Computed values

HISS run on β-Ga2O3 in C2/m, Sr on Ga's site, on the Ga site with 6 O neighbours at a mean 2.00 Å, net spin 1 μB at charge 0 and 0 μB at charge -1 (remark: the same atoms are lower as another defect; such values missed their lab check) finished: relaxation energy (charge 0, from the geometry of charge -1) = 1.27 eV, Huang Rhys factor (charge 0, from the geometry of charge -1) = 36, effective phonon energy (charge 0, along the 0/-1 configuration coordinate) = 30 meV, relaxation energy (charge -1, from the geometry of charge 0) = 1.46 eV, Huang Rhys factor (charge -1, from the geometry of charge 0) = 35, effective phonon energy (charge -1, along the 0/-1 configuration coordinate) = 37 meV
r2SCAN run on hexagonal La2O3, bismuth-on-lanthanum substitution, N↑ − N↓ equivalent to 0 μB at q = +2 and 1 μB at q = +1 (remark: one charge is never the lowest (negative U); such values missed their lab check) finished: relaxation energy (charge +1, from the geometry of charge +2) = 1.48 eV
r2SCAN run on beta-Si3N4 in #176, hydrogen–silicon defect pair (H_i–Si_N), N site with Si coordination number 3 and average bond distance 1.73 Å, supercell moment 0 μB for charge +2, 1 μB for charge +1, metastable atomic arrangement for charge +1 (remark: one charge is never the lowest (negative U); the pair isn't bound at some charges; such values missed their lab check) finished: relaxation energy (charge +2, from the geometry of charge +1) = 1.45 eV, Huang Rhys factor (charge +2, from the geometry of charge +1) = 21, effective phonon energy (charge +2, along the +2/+1 configuration coordinate) = 65 meV, relaxation energy (charge +1, from the geometry of charge +2) = 1.05 eV, Huang Rhys factor (charge +1, from the geometry of charge +2) = 24, effective phonon energy (charge +1, along the +2/+1 configuration coordinate) = 38 meV
r2SCAN run on cubic In2O3, hydrogen–nitrogen defect pair (H_i–N_O), M_tot = 1 μ_B at q = +3, M_tot = 0 μ_B at q = +2, metastable state at q = +2 (remark: it has rearranged away from the named sites; one charge is never the lowest (negative U); the pair isn't bound at some charges; such values missed their lab check) finished: relaxation energy (charge +3, from the geometry of charge +2) = 0.98 eV, Huang Rhys factor (charge +3, from the geometry of charge +2) = 28, effective phonon energy (charge +3, along the +3/+2 configuration coordinate) = 30 meV, relaxation energy (charge +2, from the geometry of charge +3) = 1.22 eV, Huang Rhys factor (charge +2, from the geometry of charge +3) = 34, effective phonon energy (charge +2, along the +3/+2 configuration coordinate) = 32 meV
r2SCAN run on AlN, molybdenum-on-aluminum substitution, N↑ − N↓ equivalent to 1 μB at q = +2 and 2 μB at q = +1 (remark: such values missed their lab check) finished: relaxation energy (charge +2, from the geometry of charge +1) = 0.71 eV, Huang Rhys factor (charge +2, from the geometry of charge +1) = 9.5, effective phonon energy (charge +2, along the +2/+1 configuration coordinate) = 66 meV, relaxation energy (charge +1, from the geometry of charge +2) = 0.72 eV, Huang Rhys factor (charge +1, from the geometry of charge +2) = 9.9, effective phonon energy (charge +1, along the +2/+1 configuration coordinate) = 65 meV
r2SCAN run on α-quartz SiO2 in #154, copper–carbon defect pair (Cu_i–C_O), M_tot = 1 μ_B at q = 0, M_tot = 0 μ_B at q = -1, metastable state at q = 0 (remark: such values missed their lab check) finished: relaxation energy (charge 0, from the geometry of charge -1) = 1.10 eV, relaxation energy (charge -1, from the geometry of charge 0) = 1.21 eV
r2SCAN run on GaP, osmium-on-gallium substitution, N↑ − N↓ equivalent to 1 μB at q = 0 and 2 μB at q = -1 (remark: the spin is unsure; such values missed their lab check) finished: relaxation energy (charge 0, from the geometry of charge -1) = 0.16 eV, Huang Rhys factor (charge 0, from the geometry of charge -1) = 8.4, effective phonon energy (charge 0, along the 0/-1 configuration coordinate) = 17 meV, relaxation energy (charge -1, from the geometry of charge 0) = 0.16 eV, Huang Rhys factor (charge -1, from the geometry of charge 0) = 8.2, effective phonon energy (charge -1, along the 0/-1 configuration coordinate) = 17 meV
HISS run on ZnTe, germanium-on-zinc substitution, N↑ − N↓ equivalent to 1 μB at q = +1 and 0 μB at q = 0 (remark: such values missed their lab check) finished: relaxation energy (charge +1, from the geometry of charge 0) = 0.27 eV, Huang Rhys factor (charge +1, from the geometry of charge 0) = 18, effective phonon energy (charge +1, along the +1/0 configuration coordinate) = 14 meV, relaxation energy (charge 0, from the geometry of charge +1) = 0.30 eV, Huang Rhys factor (charge 0, from the geometry of charge +1) = 20, effective phonon energy (charge 0, along the +1/0 configuration coordinate) = 15 meV
r2SCAN run on Si, silicon–aluminum defect pair (Si_i–Al_Si), N↑ − N↓ equivalent to 1 μB at q = +2 and 0 μB at q = +1 (remark: it has rearranged away from the named sites; one charge would lose its carrier to a band; such values missed their lab check) finished: relaxation energy (charge +2, from the geometry of charge +1) = 0.01 eV, Huang Rhys factor (charge +2, from the geometry of charge +1) = 0.29, effective phonon energy (charge +2, along the +2/+1 configuration coordinate) = 33 meV, relaxation energy (charge +1, from the geometry of charge +2) = 0.01 eV, Huang Rhys factor (charge +1, from the geometry of charge +2) = 0.28, effective phonon energy (charge +1, along the +2/+1 configuration coordinate) = 33 meV
HSE06 run on sapphire (Al2O3), tantalum-on-aluminum substitution, M_tot = 1 μ_B at q = -3, M_tot = 0 μ_B at q = -4, metastable state at q = -4 (remark: one charge is never the lowest (negative U); such values missed their lab check) finished: relaxation energy (charge -3, from the geometry of charge -4) = 1.24 eV, Huang Rhys factor (charge -3, from the geometry of charge -4) = 25, effective phonon energy (charge -3, along the -3/-4 configuration coordinate) = 40 meV, relaxation energy (charge -4, from the geometry of charge -3) = 1.17 eV, Huang Rhys factor (charge -4, from the geometry of charge -3) = 24, effective phonon energy (charge -4, along the -3/-4 configuration coordinate) = 39 meV
DD-r²SCAN run on GaN, vacancy–cadmium defect pair (V_Ga–Cd_Ga), M_tot = 0 μ_B at q = 0, M_tot = 1 μ_B at q = -1, metastable state at q = -1 (remark: the same atoms are lower as another defect; a lower electronic state was found; such values missed their lab check) finished: relaxation energy (charge 0, from the geometry of charge -1) = 1.02 eV, Huang Rhys factor (charge 0, from the geometry of charge -1) = 30, effective phonon energy (charge 0, along the 0/-1 configuration coordinate) = 31 meV, relaxation energy (charge -1, from the geometry of charge 0) = 1.01 eV, Huang Rhys factor (charge -1, from the geometry of charge 0) = 32, effective phonon energy (charge -1, along the 0/-1 configuration coordinate) = 29 meV
HISS run on baddeleyite-type HfO2, vacancy–silicon defect pair (V_O–Si_Hf), O site with Hf coordination number 3 and average bond distance 2.08 Å, supercell moment 0 μB for charge -2, 1 μB for charge -3, metastable atomic arrangement for charge -2 (remark: it has rearranged away from the named sites; one charge is never the lowest (negative U); from an extrapolated curve; such values missed their lab check) finished: relaxation energy (charge -3, from the geometry of charge -2) = 1.71 eV, Huang Rhys factor (charge -3, from the geometry of charge -2) = 46